Calculated properties

CeO₂(111) deposited on InGaO₃(0001) was studied in r2SCAN+rVV10, where its W_sep equals 1.28 J m-2, its minimum atom–atom distance between film and substrate equals 1.87 angstrom and its interfacial dipole shift equals -0.43 eV.

Ti(0001) deposited on InSe(0001) (P6̄m2) was studied in r2SCAN+rVV10 (remark: this method failed a lab check: work of separation), where its W_sep equals 2.24 J m-2.

amorphous Hf0.6P0.4O2.2 on GaN was studied in r2SCAN (remark: a learned potential made the glass), where its dielectric layer mass density equals 5.440 g cm⁻³ and its electronic dielectric constant of the gate insulator equals 2.967.

LaC2 on 4H-SiC(000-1) was studied in r2SCAN, where its interfacial energy per unit area (γ_int) equals 1.89 J m-2.

Al0.4375Ga0.5625Sb/GaAs0.125Sb0.875 on GaSb(001) was studied in HSE06 + spin-orbit coupling, where its ΔE_c (GaAs₀.₁₂₅Sb₀.₈₇₅ relative to Al₀.₄₃₇₅Ga₀.₅₆₂₅Sb) equals -0.499 eV, its ΔE_v (Al₀.₄₃₇₅Ga₀.₅₆₂₅Sb relative to GaAs₀.₁₂₅Sb₀.₈₇₅) equals -0.183 eV, its calculated band gap of Al₀.₄₃₇₅Ga₀.₅₆₂₅Sb equals 1.120 eV and its calculated band gap of GaAs₀.₁₂₅Sb₀.₈₇₅ equals 0.438 eV.

Within r2SCAN+rVV10, Pm-3n Mo3Ge(110) on F-43m InP(110) is found to have a minimum atom–atom distance between film and substrate of 2.39 angstrom and an interfacial dipole shift of -0.70 eV.

Ga(010) deposited on C-terminated WC(0001) was studied in r2SCAN+rVV10, where its W_sep equals 3.60 J m-2, its contact angle equals 0 ° and its interface distance d_int equals 1.20 angstrom.

Al impurity on a mixed (Ge,Si) site at the interface between NiSi₀.₅Ge₀.₅(101̄) and Si₀.₅Ge₀.₅(111) (1.88 x 10^14 cm^-2) was studied in r2SCAN (remark: a nearly equal site gives another shift; an idealized interface; this method failed its lab check), where its impurity segregation energy (interface minus bulk Si₀.₅Ge₀.₅) equals -1.25 eV, its impurity segregation energy (interface minus bulk NiSi₀.₅Ge₀.₅) equals -0.09 eV, its partition energy E_part (in NiSi₀.₅Ge₀.₅ − in Si₀.₅Ge₀.₅) equals -1.16 eV and its Δφ_Bn, doped minus clean interface equals 0.03 eV.

Pmmn Cu3Sn(100) on P2/c Lu2WO6(101) was studied in r2SCAN+rVV10 (remark: this method failed a lab check: work of separation), where its W_sep equals 0.83 J m-2.

Within r2SCAN with HSE06 band edges, amorphous HfSiO₄ covered by Hf₃Ti (remark: a learned potential made the glass; doubtful) is found to have a Φ_Bp of 4.852 eV.

a NiAs(101̄0) contact to trigonal GeO₂(101̄1) was studied in r2SCAN+rVV10 with HSE06 band edges (remark: this method failed a lab check: a barrier's change between two metals on one substrate), where its Φ_Bn equals 1.38 eV and its Φ_Bp equals 4.05 eV.

amorphous Al₂O₃ covered by crystalline NiPt was studied in r2SCAN (remark: a learned potential made the glass), where its vacuum work function of the electrode cleaved from the insulator equals 5.154 eV and its unrelaxed interfacial separation energy per unit area equals 1.100 J m-2.

Ti_Co at the 7-fold CoSi₂(001)/Si(001) interface (1.69 x 10^14 cm^-2) was studied in r2SCAN (remark: another sort of site lies lower; the contact is strongly strained; a lone dopant may differ; an idealized interface; this method failed its lab check), where its impurity segregation energy (interface minus bulk CoSi₂) equals -0.83 eV.

Pnma PtSi(101) on P-4m2 InGaP2(112) [zincblende (110)] was studied in r2SCAN+rVV10, where its minimum atom–atom distance between film and substrate equals 2.27 angstrom and its interfacial dipole shift equals 0.32 eV.

Within a dielectric-dependent hybrid + spin-orbit coupling, the junction between SrₓPb₁₋ₓZrO₃ (x = 0.5) and SrHfO₃ on a (001) PbZr₀.₅Hf₀.₅O₃ substrate (remark: this method failed a lab check: barrier for electrons) is found to have a ΔE_c (SrHfO₃ relative to Sr₀.₅Pb₀.₅ZrO₃) of 0.832 eV.

Within r2SCAN+rVV10 with HSE06 band edges, a SiTe₂(0001) contact to cubic C(111) (remark: this method failed a lab check: a barrier's change between two metals on one substrate) is found to have a Φ_Bn of 3.54 eV and a Φ_Bp of 1.76 eV.

P-4m2 InGaSb2(100) [zincblende (110)] on R-3 CaPdF6(01-12) was studied in r2SCAN+rVV10, where its W_sep equals 1.61 J m-2, its minimum atom–atom distance between film and substrate equals 1.95 angstrom and its interfacial dipole shift equals -2.06 eV.

the junction between InₓGa₁₋ₓN (x = 0.125) and InₓAl₁₋ₓN (x = 0.125) on a (101̄0) GaN substrate was studied in HSE06 + spin-orbit coupling, where its ΔE_c (In₀.₁₂₅Al₀.₈₇₅N relative to In₀.₁₂₅Ga₀.₈₇₅N) equals 0.823 eV, its calculated band gap of In₀.₁₂₅Ga₀.₈₇₅N equals 2.769 eV and its calculated band gap of In₀.₁₂₅Al₀.₈₇₅N equals 4.139 eV.

Within r2SCAN+rVV10, IrO₂(100) deposited on Gd₂O₃(110) is found to have a minimum atom–atom distance between film and substrate of 1.98 angstrom and an interfacial dipole shift of 2.56 eV.

Dy on BP(001) was studied in r2SCAN, where its interfacial energy per unit area (γ_int) equals -1.16 J m-2.

amorphous HfO₂ covered by Cr₃Ta was studied in r2SCAN (remark: a learned potential made the glass), where its vacuum work function of the electrode cleaved from the insulator equals 3.952 eV and its unrelaxed interfacial separation energy per unit area equals 3.278 J m-2.

Within r2SCAN+rVV10 with HSE06 band edges, an Au(100) contact to Ba₃In₂O₆(001) (remark: this method failed a lab check: a barrier's change between two metals on one substrate) is found to have a Φ_Bn of 0.10 eV and a Φ_Bp of 2.01 eV.

Within r2SCAN+rVV10 with HSE06 band edges, a HfN(100) contact to K₂S(111) (remark: this method failed a lab check: a barrier's change between two metals on one substrate) is found to have a Φ_Bn of 0.08 eV and a Φ_Bp of 3.28 eV.

Within r2SCAN, amorphous Al₂O₃ covered by Hf₃Al (remark: a learned potential made the glass; this method failed a lab check: effective work function on HfO₂) is found to have an effective work function of 3.651 eV.

Within r2SCAN+rVV10, Mg(0001) on YB-ended YB2(11−21) (aluminium diboride structure) is found to have a W_sep of 1.76 J m-2, a work of adhesion (capped at twice the metal surface energy) of 1.33 J m-2, a contact angle of 0 ° and an interface distance d_int of 1.72 angstrom.

Within r2SCAN+rVV10 with HSE06 band edges, R-3c Al2O3(01-12) on P42/mnm ZnF2(100) is found to have a ΔE_v (Al₂O₃ relative to ZnF₂) of 1.03 eV and a ΔE_c (Al₂O₃ relative to ZnF₂) of 3.07 eV.

Within r2SCAN with HSE06 band edges, Ho on AlN(0001̄) (remark: this method failed its lab check; 4f levels left out) is found to have a Φ_Bn of 1.78 eV and a Φ_Bp of 3.83 eV.

amorphous ZrO₂ covered by crystalline Ti₃AlN₄ was studied in r2SCAN with HSE06 band edges (remark: a learned potential made the glass; doubtful), where its Φ_Bp equals 4.301 eV.

Within a dielectric-dependent hybrid + spin-orbit coupling, BaZr0.5Ti0.5O3/PbSnO3 on PbSnO3(001) is found to have a ΔE_v (BaZr₀.₅Ti₀.₅O₃ relative to PbSnO₃) of -0.536 eV, a calculated band gap of BaZr₀.₅Ti₀.₅O₃ of 4.097 eV and a calculated band gap of PbSnO₃ of 3.003 eV.

Within r2SCAN with HSE06 band edges, Sc3In on AlN(0001) (remark: this method failed its lab check) is found to have a Φ_Bn of 2.75 eV and a Φ_Bp of 2.86 eV.

Within r2SCAN+rVV10 with HSE06 band edges, a TaNi₃(010) contact to rhombohedral InSe(0001) (remark: this method failed a lab check: a barrier's change between two metals on one substrate) is found to have a Φ_Bn of 0.36 eV and a Φ_Bp of 0.76 eV.

CuSe₂ on β-Ga₂O₃(001) was studied in r2SCAN with HSE06 band edges (remark: this method failed its lab check), where its Φ_Bn equals 1.24 eV and its Φ_Bp equals 2.94 eV.